First-principles data

* unsupported (010) nanosheet comprising 2 cationic layers of orthorhombic Pca21-HfO<sub>2</sub>, P ∥ c, 2 H<sub>2</sub>O(ads) per face, 26 Å² cell: PBEsol on r²SCAN+rVV10 geometries (remark: not checked against measurements) E<sub>form</sub> from bulk monoclinic P21/c and free molecular H<sub>2</sub>O at 0 K -63.2 meV per cation, relative energy of the parent bulk polymorph, referenced to bulk monoclinic P21/c 60.0 meV per cation
* m-ZrO<sub>2</sub> (110) slab in vacuum (P21/c, 8 cation layers), 4 H<sub>2</sub>O adsorbed on each surface per 39 Å² cell: PBEsol on r²SCAN+rVV10 geometries (remark: not checked against measurements) E<sub>form</sub> from bulk monoclinic P21/c and free molecular H<sub>2</sub>O at 0 K -206.3 meV per cation
* free-standing Hf<sub>0.5</sub>Zr<sub>0.5</sub>O<sub>2</sub> slab (parent phase: tetragonal P42/nmc, orientation: (001), cation layers: 6), indices based on a 3.6 × 3.6 × 5.2 Å unit cell, layered Hf/Zr ordering, 2 adsorbed H<sub>2</sub>O per face, 26 Å² surface cell: r²SCAN on r²SCAN+rVV10 geometries (remark: not checked against measurements; it may have no barrier to the lower form; only metastable) E<sub>form</sub> from bulk monoclinic P21/c and free molecular H<sub>2</sub>O at 0 K 65.5 meV per cation